First-principles data

Q: What does r2SCAN+U give for Co5Li4O12Sn in C2/m?
A: The mean Bader charge (Li) is 0.91 e, the mean Bader charge (Co) is 1.50 e, the mean Bader charge (Sn) is 2.55 e and the mean Bader charge (O) is -1.14 e.

Task: estimate the r²SCAN result for BiF5Mg in C2/c.
Answer: field gradient Vzz (Bi) -20.8 ×10²¹ V/m², field gradient's asymmetry (Bi) 0.34, quadrupole coupling size (Bi) 212 MHz, highest NQR line (Bi) 35.0 MHz, field gradient Vzz (Mg) 1.22 ×10²¹ V/m² and field gradient's asymmetry (Mg) 0.95

Task: estimate the r²SCAN result for InLa5S8 in I-4.
Answer: bulk modulus 66 GPa

Q: What does r²SCAN give for CePt2Sn in P63/mmc?
A: The resistivity times mean free path along worst axis is 39.4 ×10⁻¹⁶ Ω m².

Task: estimate the r2SCAN+rVV10 result for AgSe2Te in Pmn21.
Answer: interband ε2 (0.5 eV) 6.0, interband ε2 (0.75 eV) 7.2, interband ε2 (1 eV) 5.8, interband ε2 (1.25 eV) 5.6, interband ε2 (1.5 eV) 5.9 and interband ε2 (2 eV) 6.4

Task: estimate the r²SCAN result for Au2GeSr2 in C2/m.
Answer: bulk modulus 48 GPa

Task: estimate the r²SCAN result for Pd5ZnSi in P4/mmm.
Answer: reflectance (450 nm) 59 %, reflectance (550 nm) 56 %, reflectance (633 nm) 58 % and reflectance (650 nm) 59 %

Task: estimate the r2SCAN+rVV10 result for Cd2Cl9Cs3Sn in P-3m1.
Answer: hole mass (in the ab plane) 0.71 m_e and hole mass (along c) 1.0 m_e

Task: estimate the r²SCAN result for LaNi4Cu in Cmmm.
Answer: mean Bader basin volume (La) 19.4 Å³, mean Bader basin volume (Ni) 13.0 Å³ and mean Bader basin volume (Cu) 13.6 Å³

Q: What does r2SCAN+rVV10 give for C16H12CdN6O4 in C2/c?
A: The electron density of states mass is 10 m_e, the effective density of conduction states at 300 K is 8.3e+20 per cm³, the distance to the next conduction band is 0.00 eV, the hole mass is 13 m_e, the hole density of states mass is 17 m_e and the effective density of valence states at 300 K is 1.8e+21 per cm³.

Task: estimate the r²SCAN result for BiCrFO4 in C2/m.
Answer: electrons per atom (filled shells, O 2p) 4.7, band centre from the valence band top (filled shells, O 2p) -2.26 eV, electrons per atom (filled shells, F 2p) 5.6 and band centre from the valence band top (filled shells, F 2p) -2.77 eV

Task: estimate the r²SCAN result for NiP2 in Pnnm.
Answer: states at the Fermi level per eV per atom of its element (Ni 3d) 0.22 and states at the Fermi level per eV per atom of its element (P 3p) 0.13

Q: What does r2SCAN+rVV10 give for the 121Sb Mössbauer effect in SbTe3Y4 in I4/mmm?
A: The isomer shift against InSb (Sb) is 1.78 mm/s, the quadrupole coupling (Sb) is 1.64 mm/s, the field gradient Vzz (Sb) is -3.75 ×10²¹ V/m² and the field gradient's asymmetry (Sb) is 0.00.

Task: estimate the HSE06 result for AlCOY in P63mc.
Answer: theoretical least direct gap 3.11 eV and theoretical band gap with spin-orbit coupling 2.20 eV

Task: estimate the r²SCAN result for Ca8N2Ni in C2/m.
Answer: nearest neighbours (Ca–N) 2.35 Å and nearest neighbours (Ca–Ni) 2.79 Å

Q: What does r²SCAN give for Co2La6Mg in C2/m?
A: The mean Bader charge (La) is 0.60 e, the mean Bader charge (Mg) is -0.84 e and the mean Bader charge (Co) is -1.37 e.

Task: estimate the r²SCAN result for AlGaSe4Zn in I-4.
Answer: electron density of states mass 0.20 m_e, effective density of conduction states at 300 K 2.2e+18 per cm³, distance to the next conduction band 1.00 eV, hole mass 0.92 m_e, hole density of states mass 2.6 m_e and effective density of valence states at 300 K 1.1e+20 per cm³

Q: What does r²SCAN give for IrNi14Ru in Amm2?
A: The theoretical band gap with spin-orbit coupling is 0.00 eV.

Task: estimate the r²SCAN result for CHfTeZr in R3m.
Answer: reflectance (450 nm) 37 %, reflectance (550 nm) 41 %, reflectance (633 nm) 44 % and reflectance (650 nm) 45 %

Q: What does r2SCAN+rVV10 give for C11H11AgN2O3S in P-1?
A: The nearest neighbours (C–H) is 1.08 Å, the nearest neighbours (C–N) is 1.33 Å, the nearest neighbours (C–C) is 1.39 Å, the nearest neighbours (O–S) is 1.46 Å and the nearest neighbours (Ag–N) is 2.16 Å.

Task: estimate the r2SCAN shifted to the HSE06 gap result for Ba3O9Ru2Sr in C2/c.
Answer: refractive index at long wavelengths 2.19, electronic permittivity 4.80, refractive index at 589 nm 2.32, birefringence at long wavelengths 0.105, birefringence at 589 nm 0.177 and Abbe number 9.0

Task: estimate the r²SCAN result for Sc2Sn3 in Fdd2.
Answer: shear modulus 20.7 GPa, Young's modulus 56.5 GPa, Poisson ratio 0.37, density 6.37 g/cm³, hydrostatic bulk modulus 70.4 GPa and universal anisotropy index 1.5

Q: What does r²SCAN give for CdHfO5Si in C2/c?
A: The field gradient Vzz (Si) is 1.04 ×10²¹ V/m² and the field gradient's asymmetry (Si) is 0.86.

Task: estimate the r2SCAN+rVV10 result for C8H20I4N2Pb in P21/c.
Answer: formation energy -0.2 eV/atom